Compound; Method; Remark; Work function of the parted electrode [eV]; Unrelaxed work of separation [J/m²]
PdRh on amorphous ZrO2; DFT (r2SCAN); a learned potential made the glass; 4.78; 1.30
a-Al2O3 covered by RuZr; DFT (r2SCAN); a learned potential made the glass; 3.33; 2.88
HfIn on amorphous HfO2; DFT (r2SCAN); a learned potential made the glass; 3.84; 1.65
a-ZrO2 covered by Hf3Zr; DFT (r2SCAN); a learned potential made the glass; 3.57; 4.34
Hf3Mo on amorphous ZrO2; DFT (r2SCAN); a learned potential made the glass; 3.57; 4.22
a-HfO2 covered by InIr; DFT (r2SCAN); a learned potential made the glass; 4.09; 0.814
a-ZrO2 covered by CoIr; DFT (r2SCAN); a learned potential made the glass; 4.83; 2.34
a-HfO2 covered by Zr3Ta; DFT (r2SCAN); a learned potential made the glass; 3.41; 3.66
a-ZrO2 covered by InZr; DFT (r2SCAN); a learned potential made the glass; 3.55; 2.12
a-HfO2 covered by Hf3Al; DFT (r2SCAN); a learned potential made the glass; 3.58; 3.46
a-HfO2 covered by Au3Ba; DFT (r2SCAN); a learned potential made the glass; 2.36; 1.61
CdLu on amorphous Al2O3; DFT (r2SCAN); a learned potential made the glass; 3.11; 2.87
CoTi on amorphous Al2O3; DFT (r2SCAN); a learned potential made the glass; 3.50; 2.91
a-HfO2 covered by Pb3Tc; DFT (r2SCAN); a learned potential made the glass; 3.91; 0.263
a-ZrO2 covered by Mo3V; DFT (r2SCAN); a learned potential made the glass; 4.10; 2.98
a-HfO2 covered by NbRh; DFT (r2SCAN); a learned potential made the glass; 4.05; 2.71